Within DFT-PBE, a neutral interstitial boron atom in ordered Ta₀.₅Nb₀.₅N (P6̄m2) (36-atom cell, chemical potentials of the pure elements) (remark: doubtful: it includes the strain energy of another functional's geometry) is found to have an E_form of 5.41 eV.
A neutral cadmium-site vacancy (site 1 of 2) in Cd₂Li₄SiGeO₈ (Pm) (32-atom cell, chemical potentials of the pure elements) was studied in r2SCAN+D3(BJ)-ATM (remark: doubtful: it includes the strain energy of another functional's geometry), where its E_form equals 6.00 eV.